DFT results

According to r2SCAN+SOC, a neutral Nb vacancy in Ti2NbPd (space group P4/mmm) (32-atom cell, from the pure elements) (remark: doubtful: it includes the strain energy of another functional's geometry) has a defect formation energy of 2.69 eV.